Q: What does RPBE give for the (111) twin boundary in MnP-type NiSi with interstitial boron (0.88 solute atoms per nm²) (remark: not checked against measurements)?
A: The ΔE_seg, most stable site, referenced to the like site in bulk NiSi (negative for binding) is -1.56 eV.